[optB86b-vdW on r²SCAN geometries] RhAl (rhodium aluminide) (space group Pm-3m, cubic), substitutional Ru impurity at the Al site: atomic magnetic moment of ruthenium = 0.65 μB